Calculated properties

Q: What does PBEsol give for Bi₂YO₄Cl (space group P4/mmm) (+0.75% strain applied along the [001] axis)?
A: The average electron effective mass is 0.23 m₀.

Q: What does PBEsol give for wurtzite InN (space group P63mc) (-0.5% uniaxial strain along [0001])?
A: The ΔE vs. the undeformed cell is 0.263 meV per atom and the uniaxial stress (+ tensile, − compressive) is -0.858 GPa.

Q: What does r2SCAN give for B2 ZnAu (space group Pm-3m)?
A: The near-Fermi-level density of states (DOS, window half-width ≈ 0.2 eV) is 0.229 states/eV per atom and the mean Fermi velocity ⟨vF⟩ is 15.26 10⁵ m/s.

Task: estimate the r2SCAN result for TiZrGe₂Si₂ (space group P2) (biaxially strained by +1% in the (001) plane).
Answer: a-axis length 5.098 Å, lattice parameter b 8.743 Å, lattice parameter c 5.108 Å, ρ_calc 5.728 g/cm^3, avg. NN distance rNN 2.642 Å and smallest first-neighbour distance of zirconium 2.676 Å